Computed values

When MgTiZn (P4/nmm, tetragonal) is calculated with DFT (LDA), the computed bandgap is 0.0 eV. We ran hybrid DFT (HSE06) on the point defect Sn(Al) in Nb4Al3 (Cmmm, orthorhombic) (1 in 12) and found that its substitution energy is 1.1 eV. We ran DFT (LDA) on the (100) surface of MgCoZn12 (C2/m) (10.4 Å film) and found that its work function Φ is 3.5 eV. We ran DFT (r2SCAN) on the point defect Ru(Os) in cubic BaOsO3 (1 in 7) and found that its a is 4.028 Å, its avg. dopant–NN distance (6 neighbors) is 2.052 Å and its lattice volume change on a per-atom basis is 0.080 %. We ran HISS on the In3AsSSe2(100) surface (Pmn21, orthorhombic) (10.3 Å film) (remark: doubtful: it includes the strain energy of another functional's geometry) and found that its surface energy σ is 0.4 J/m2. When Be substituting for Al (site 1 of 3) in Ga5Al3As7Sb (Pm) (1 in 6) is calculated with PBEsol+D3(BJ) (remark: doubtful: it includes the strain energy of another functional's geometry), the substitution energy is 0.8 eV. When the SrAgZn2In(100) surface (Imm2, orthorhombic) (8.6 Å film) is calculated with optB86b-vdW (remark: doubtful: it includes the strain energy of another functional's geometry), the surface energy σ is 0.9 J/m2. We ran r²SCAN+D3(BJ)-ATM on a sheet of W3Mo2S5Se5 (Cm, monoclinic) (2 layers) and found that its computed bandgap is 1.3 eV.